When the product complex of the gas-phase ligand exchange NiCl2 + Ga(CH3)3 → Ni(CH3)Cl + Ga(CH3)2Cl (triplet) is calculated with ωB97X-D3(BJ), the nickel–chlorine distance for the bond that the reaction cleaves is 2.27 Å, the MBO(Ni–Cl) for the bond broken during the reaction is 0.59, the gallium–carbon distance for the bond that the reaction cleaves is 4.57 Å, the MBO(Ga–C) for the bond broken during the reaction is 0.00, the Ni–C separation for the bond created by the reaction is 1.93 Å and the Mayer bond order of the Ni–C bond formed in the reaction is 1.06.
We ran ωB97X-D3(BJ) on the gas-phase protolysis Ni(tmeda)ClF + HF → Ni(tmeda)F2 + HCl (tmeda: tetramethylethylenediamine) and found that its length of the reacting Ni–Cl bond in the first reactant is 2.21 Å, its Ni–Cl Mayer bond order in the first reactant (reacting bond) is 0.84, its Hirshfeld atomic charge on nickel in reactant 1 is 0.32 e, its r(H-F) for the reacting bond of reactant 2 is 0.93 Å and its H-F Mayer BO (reacting bond, reactant 2) is 0.97.